N-precovered Rh(111) (4.0 N per nm²) with adsorbed CHCHCHC, 1.01 nm² of surface per periodic cell | rev-vdW-DF2 (remark: the layer rearranges into a higher form than its reference, and a lower one may exist) | shortest bond from adsorbate C to surface Rh 1.93 Å | longest C-C bond length within the adsorbate 1.45 Å | longest C-H bond length within the adsorbate 1.12 Å